DFT results

1. Rb₂La₂ZnTe₅ (Cmcm): r²SCAN+rVV10 total magnetic moment per atom 0.00 μB/atom
2. AgTcO(PO₄) (Pna2₁): r2SCAN highest magnetic moment on any atom 1.29 μ_B, magnetization 0.00 T, magnetic energy difference ΔE = E_other − EFM (lowest-energy other order) -279 meV per magnetic atom
3. TmCuSi (P63/mmc): PBE calculated density 8.02 g cm⁻³, E_hull (compound itself excluded from the hull) -47 meV atom⁻¹, DOS at the Fermi level 0.37 per eV per atom
4. NaLuSi2O4(OH)4 (P21): r²SCAN+rVV10 enthalpy of formation -2.37 eV/atom
5. Cs₂HgSn (Cmcm), ISPIN = 1: r2SCAN enthalpy of formation -0.35 eV/atom
6. TlNi2Se3 (P-6m2): r2SCAN volume per atom 19.7 Å³/atom
7. sodium tetrathiostannate (P-42₁c): r²SCAN+rVV10 calculated E_gap 2.60 eV [expt.: Na4SnS4 (tetragonal, second modification): band gap = 3.25 eV]
8. CaMg(TeO₃)₂ (R3): PBE volume per atom 18.7 Å³/atom
9. Rb2VRh3As4 (Cmme): PBEsol (remark: the magnetic order is undecided) highest magnetic moment on any atom 1.11 μ_B, magnetization 0.00 T, abs(P(EF)) 0.0 %, magnetic energy difference ΔE = E_other − EFM (lowest-energy other order) -2 meV per magnetic atom
10. calcium bromide (C2/c): r²SCAN, of the electrons alone n 1.717, birefringence Δn 0.047
11. Cs2HgPdF6 (I4/mmm), no spin: r2SCAN enthalpy of formation -2.16 eV/atom
12. NiTeSe (P213): r2SCAN calculated density 7.55 g cm⁻³, E_hull (compound itself excluded from the hull) 76 meV atom⁻¹, atomization energy per atom 3.35 eV/atom, DOS at the Fermi level 0.50 per eV per atom [expt.: NiTeSe (kitkaite, P-3m1): density = 7.22 g/cm³ (natural mineral)]